Computed values

Compound, Case, Theory, Remark, Result
amorphous oxide of In and Ga in the atomic ratio 1:2, "12 O atoms (those within 4 Å of the defect) at an O vacancy (charge 0; the missing O was bonded to 3 Ga; nearest metals Ga at 1.6 Å, Ga at 2.0 Å, Ga at 2.1 Å, In at 3.3 Å and Ga at 3.4 Å)", r²SCAN, not checked against measurements; a learned potential made the glass; includes a lasting rearrangement of the glass, mean initial-state O 1s binding-energy shift (relative to the same atoms without the defect) 0.16 eV
amorphous In-Ga-Zn-O (In:Ga:Zn = 4:2:3), "12 non-hydroxyl O atoms (those within 4 Å of the defect) at interstitial H (charge +1; as a hydroxyl; nearest metals In at 2.6 Å, In at 2.7 Å, In at 2.8 Å, In at 2.9 Å and Ga at 3.1 Å)", r²SCAN, "not checked against measurements; a learned potential made the glass; without the cell's charged background, about 0.2 eV higher per unit of positive charge", mean initial-state O 1s binding-energy shift (relative to the same atoms without the defect) 0.12 eV
amorphous oxide of In and Zn in the atomic ratio 5:1, "14 O atoms (those within 4 Å of the defect) at an O vacancy holding one H (charge +1; as H on metal; the missing O was bonded to 4 In; nearest metals In at 2.0 Å, In at 2.3 Å, In at 2.5 Å, In at 2.9 Å and Zn at 3.4 Å)", r²SCAN, "not checked against measurements; a learned potential made the glass; without the cell's charged background, about 0.2 eV higher per unit of positive charge", mean initial-state O 1s binding-energy shift (relative to the same atoms without the defect) 0.09 eV
amorphous In-Ga-Zn-O (In:Ga:Zn = 4:1:1), "12 O atoms (those within 4 Å of the defect) at an O vacancy (charge +2; the missing O was bonded to 2 In and 1 Zn; nearest metals Zn at 1.9 Å, In at 1.9 Å, In at 2.3 Å, In at 3.1 Å and In at 3.2 Å)", r²SCAN, "not checked against measurements; a learned potential made the glass; without the cell's charged background, about 0.2 eV higher per unit of positive charge", mean initial-state O 1s binding-energy shift (relative to the same atoms without the defect) 0.06 eV
amorphous oxide of In and Zn in the atomic ratio 2:1, "21 O atoms (those within 4 Å of the defect) at an O vacancy holding two H (charge 0; as two H on metals; the missing O was bonded to 4 In; nearest metals In at 1.9 Å, In at 2.1 Å, In at 2.4 Å, In at 2.6 Å and In at 3.4 Å)", r²SCAN, not checked against measurements; a learned potential made the glass, mean initial-state O 1s binding-energy shift (relative to the same atoms without the defect) 0.00 eV
amorphous oxide of Ga and Zn in the atomic ratio 1:1, "12 O atoms (those within 4 Å of the defect) at an O vacancy (charge +2; the missing O was bonded to 2 Ga and 1 Zn; nearest metals Zn at 2.5 Å, Ga at 2.9 Å, Ga at 2.9 Å, Zn at 2.9 Å and Ga at 3.1 Å)", r²SCAN, "not checked against measurements; a learned potential made the glass; includes a lasting rearrangement of the glass; without the cell's charged background, about 0.2 eV higher per unit of positive charge", mean initial-state O 1s binding-energy shift (relative to the same atoms without the defect) 0.04 eV
amorphous Ga-Zn oxide (Ga:Zn = 5:1), "10 O atoms (those within 4 Å of the defect) at an O vacancy (charge +2; the missing O was bonded to 3 Ga; nearest metals Ga at 2.6 Å, Ga at 2.7 Å, Ga at 2.8 Å, Ga at 3.0 Å and Ga at 3.4 Å)", r²SCAN, "not checked against measurements; a learned potential made the glass; without the cell's charged background, about 0.2 eV higher per unit of positive charge", mean initial-state O 1s binding-energy shift (relative to the same atoms without the defect) -0.03 eV
amorphous In-Ga-Zn-O (In:Ga:Zn = 3:2:1), "102 O atoms, quenched sample no. 4, free of defects", r²SCAN, not checked against measurements; a learned potential made the glass, "mean initial-state O 1s binding-energy shift (of the 9 bonded to 3 In and 1 Zn, relative to the mean of all) -0.08 eV; mean initial-state O 1s binding-energy shift (of the 4 bonded to 4 In, relative to the mean of all) 0.13 eV; mean initial-state O 1s binding-energy shift (of the 11 bonded to 1 In and 2 Ga, relative to the mean of all) 0.06 eV; mean initial-state O 1s binding-energy shift (of the 5 bonded to 1 In, 2 Ga and 1 Zn, relative to the mean of all) 0.28 eV; mean initial-state O 1s binding-energy shift (of the 7 bonded to 1 In, 1 Ga and 1 Zn, relative to the mean of all) -0.27 eV; mean initial-state O 1s binding-energy shift (of the 4 bonded to 1 In, 1 Ga and 2 Zn, relative to the mean of all) 0.11 eV"
amorphous In-Ga-Zn-O (In:Ga:Zn = 10:1:1), "12 O atoms (those within 4 Å of the defect) at interstitial H (charge -1; as H on metal; nearest metals In at 1.9 Å, In at 2.2 Å, Ga at 2.9 Å, Zn at 2.9 Å and In at 3.1 Å)", r²SCAN, "not checked against measurements; a learned potential made the glass; usually not the lowest form at this charge; without the cell's charged background, about 0.2 eV higher per unit of positive charge", mean initial-state O 1s binding-energy shift (relative to the same atoms without the defect) 0.05 eV
amorphous oxide of In and Ga in the atomic ratio 1:5, "28 O atoms (those within 4 Å of the defect) at an O vacancy with two H 3.9 and 4.1 Å away (charge 0; as two H on metals; the missing O was bonded to 3 Ga; the metals nearest to the vacant site are Ga at 2.1 Å, Ga at 2.1 Å, Ga at 2.8 Å, Ga at 2.9 Å and Ga at 2.9 Å)", r²SCAN, not checked against measurements; a learned potential made the glass; includes a lasting rearrangement of the glass, mean initial-state O 1s binding-energy shift (relative to the same atoms without the defect) -0.11 eV
amorphous InGaZnO4 (cooled at 3 K/ps), "16 O atoms (those within 4 Å of the defect) at an O vacancy holding one H (charge -1; as H on metal; the missing O was bonded to 2 In and 1 Zn; nearest metals In at 1.8 Å, In at 1.9 Å, Zn at 2.2 Å, Ga at 3.3 Å and Zn at 3.5 Å)", r²SCAN, "not checked against measurements; a learned potential made the glass; it may ionize in a larger cell; metals trap two of the electrons, and in HSE06 such forms are almost never as stable as charge +1; without the cell's charged background, about 0.2 eV higher per unit of positive charge", mean initial-state O 1s binding-energy shift (relative to the same atoms without the defect) -0.10 eV
amorphous Ga-Zn oxide (Ga:Zn = 1:2), "13 non-hydroxyl O atoms (those within 4 Å of the defect) at interstitial H (charge -1; as a hydroxyl; nearest metals Ga at 2.3 Å, Ga at 2.5 Å, Ga at 2.5 Å, Zn at 3.0 Å and Zn at 3.5 Å)", r²SCAN, "not checked against measurements; a learned potential made the glass; metals trap two of the electrons, and in HSE06 such forms are almost never as stable as charge +1; without the cell's charged background, about 0.2 eV higher per unit of positive charge", mean initial-state O 1s binding-energy shift (relative to the same atoms without the defect) -0.12 eV
amorphous In-Ga-Zn-O (In:Ga:Zn = 1:3:6), "12 O atoms (those within 4 Å of the defect) at an O vacancy (charge +2; the missing O was bonded to 1 Ga and 2 Zn; nearest metals Zn at 2.3 Å, Zn at 2.4 Å, Ga at 2.5 Å, Zn at 2.9 Å and Ga at 3.0 Å)", r²SCAN, "not checked against measurements; a learned potential made the glass; without the cell's charged background, about 0.2 eV higher per unit of positive charge", mean initial-state O 1s binding-energy shift (relative to the same atoms without the defect) 0.20 eV
amorphous In-Ga-Zn-O (In:Ga:Zn = 5:1:3), "14 O atoms (those within 4 Å of the defect) at an O vacancy holding one H (charge -1; as H on metal; the missing O was bonded to 2 In, 1 Ga and 1 Zn; nearest metals Ga at 1.8 Å, In at 2.1 Å, In at 2.2 Å, Zn at 2.2 Å and In at 3.5 Å)", r²SCAN, "not checked against measurements; a learned potential made the glass; it may ionize in a larger cell; metals trap two of the electrons, and in HSE06 such forms are almost never as stable as charge +1; without the cell's charged background, about 0.2 eV higher per unit of positive charge", mean initial-state O 1s binding-energy shift (relative to the same atoms without the defect) -0.12 eV
amorphous In-Ga-Zn-O (In:Ga:Zn = 2:1:2), "12 O atoms (those within 4 Å of the defect) at an O vacancy (charge 0; the missing O was bonded to 2 In and 1 Zn; nearest metals In at 1.9 Å, Zn at 2.3 Å, Zn at 2.6 Å, In at 2.7 Å and Zn at 3.2 Å)", r²SCAN, not checked against measurements; a learned potential made the glass; it may ionize in a larger cell, mean initial-state O 1s binding-energy shift (relative to the same atoms without the defect) -0.15 eV
amorphous Ga-Zn oxide (Ga:Zn = 2:1), "14 non-hydroxyl O atoms (those within 4 Å of the defect) at interstitial H (charge +1; as a hydroxyl; nearest metals Zn at 2.3 Å, Ga at 2.4 Å, Zn at 2.8 Å, Ga at 3.0 Å and Ga at 3.1 Å)", r²SCAN, "not checked against measurements; a learned potential made the glass; without the cell's charged background, about 0.2 eV higher per unit of positive charge", mean initial-state O 1s binding-energy shift (relative to the same atoms without the defect) 0.06 eV